Crystal, System, Theory, Remark, Net Rh growth per cycle (100 °C) [atoms/nm²]
thermal atomic layer deposition of Rh on Rh(111) using [RhCl(PF₃)₂]2 and (CH₃)₂NNH₂, "doses: 10 Pa for 2 s then 100 Pa for 10 s, with 5 s purges", a mean-field microkinetic model on r2SCAN+rVV10//rev-vdW-DF2 (worse than guessing on published processes), "this model missed its lab check; the slab's lower magnetic state isn't used; no growth of Rh; that may be false, as this functional puts deposition too far uphill", 0.00